DFT results

compound & system & theory & remark & result \\
\hline
a-Al$_{2}$O$_{3}$/a-InGaZn$_{4}$O$_{7}$ stack & O atom (bonded to 1 S at 1.59 Å and 2 Al at 1.83 to 2.13 Å; bonded to the added S; 1.7 Å into the amorphous Al2O3 from the interface) at an O vacancy with added S (charge +6; 0.9 Å into the amorphous Al2O3 from the interface) in a stack & r2SCAN ΔSCF on HSE06 geometries & atoms' shifts narrowly missed their lab check; one small model of the interface; includes a wider rearrangement of the stack; an unsure alignment; atoms move off their sites; the passivant doesn't stay bonded at the defect & core-level O 1s binding-energy shift (relative to the same atom without the defect) 3.24 eV \\
hydroxylated α-cristobalite SiO$_{2}$(101) (single silanols, 4.9 OH/nm²) & O atom (in C3H9O5Si; bonded to C and Si; accepting an H bond from O; one of 2 alike) of the adsorbed product of the step O-SiMe(OMe)2* + O3 → O-Si(OMe)2(OOOMe)* (earlier: SiMe(OMe)3 binds at O-H and loses OMe as MeOH), adsorbed at an areal density of 0.61/nm² & r2SCAN ΔSCF on r2SCAN+rVV10 geometries & not checked against measurements; the product may have lower forms & core-level O 1s binding-energy shift (relative to O bonded to C and Si in gaseous SiMe(OMe)3) 0.69 eV; initial-state part of the O 1s shift (relative to O bonded to C and Si in gaseous SiMe(OMe)3) 1.45 eV; final-state (screening) part of the O 1s shift (relative to O bonded to C and Si in gaseous SiMe(OMe)3) -0.76 eV \\